First-principles data

## AlF on W(110), slab area 1.14 × 10⁻¹⁴ cm² per cell
r²SCAN+rVV10//rev-vdW-DF2 results
remark: not checked against measurements
mean adsorption energy per adsorbate at 14.1 per nm² (negative values mean binding): -3.55 eV

## a-InGaZnO (In:Ga:Zn = 5:1:6), O atom (bonded to 2 In and 1 Zn; to 2 In and 2 Zn without the defect; 3.51 Å from the defect) at interstitial H (charge -1; as a hydroxyl; nearest metals In at 2.6 Å, In at 2.7 Å, In at 2.7 Å, Zn at 2.8 Å and Ga at 2.9 Å)
r2SCAN meta-GGA results
remark: not checked against measurements; a learned potential made the glass; metals trap two of the electrons, and in HSE06 such forms are almost never as stable as charge +1; includes a lasting rearrangement of the glass; without the cell's charged background, about 0.2 eV higher per unit of positive charge; with the core hole its sign may differ
initial-state O 1s core-level binding energy shift relative to the O average in the defect-free film: -0.52 eV
O 1s binding energy shift in the initial-state approximation, relative to the same atom without the defect: 0.03 eV

## one Pd atom on free-standing monolayer InSe with one Se vacancy in the upper face
RPBE on r²SCAN+rVV10 geometries results
remark: the same calculation in r2SCAN+rVV10 missed its lab check
E<sub>bind</sub> at the most favourable binding site, free-atom reference, positive when bound: 3.87 eV
energy at the penetration transition state, referenced to the free atom: -1.68 eV

## clean (111) surface of iridium, Cl atom (bonded to 3 Ir of the surface) of the adsorbed product of the step HfCl4 → HfCl3* + Cl*, θ = 0.98 nm⁻²
r²SCAN on r²SCAN+rVV10 geometries results
remark: the product may have lower forms
Q<sub>Bader</sub> of Cl (ground state): -0.34 e
Bader charge of Cl with the core hole (hole charge included): 0.02 e
Bader electron gain ΔN of the adsorbate in response to core ionization (overestimates the transferred charge): 0.68